Simulation summary

GGA-PBEsol predicts that Be₃STe₃Zn (Ima2) has an average electron effective mass of 0.27 m_0. GLLB-SC gives a freestanding sheet of ordered GaSe₀.₅S₀.₅ (remark: doubtful) an average electron effective mass of 0.50 m_0.